compound & functional & remark & adsorbate binding energy (negative = attractive) [eV] & reaction energy to form it from the gases BH$_3$, HCl and H$_2$ [eV] \\
\hline
BH$_2$Cl/Mo(321) & rev-vdW-DF2 & this method missed its lab check; some starts fell apart, so it may be short-lived & -2.67 & -3.62 \\